{"compound": "zinc gallium hafnium nitride ZnGa5HfN7", "space_group": "Cm", "system": "(100) face", "method": "r²SCAN", "remark": "may be polar", "γ_surf [J m⁻²]": 1.76}
{"compound": "uranium nitride UN", "space_group": "R-3m", "system": "(01-12) face, slab: large", "method": "the study of adsorption in BEEF-vdW (on RPBE's structures)", "BEEF-vdW ensemble spread of the H* binding energy [eV]": 0.16, "BEEF-vdW ensemble spread of the N* binding energy [eV]": 0.16, "spread of the difference between the H* and N* binding energies across the BEEF-vdW ensemble [eV]": 0.21}
{"compound": "Ge3O12Te2", "space_group": "P2_1/c", "method": "HSE06", "theoretical VBM–CBM gap [eV]": 4.06}
{"compound": "barium strontium ytterbium sulfide Ba2Sr6YbS9", "space_group": "P-31m", "method": "r²SCAN+rVV10", "density [g/cm^3]": 4.19, "formation energy ΔEcp relative to the most competing phases [meV per atom]": 34, "cohesive energy [eV per atom]": 5.01}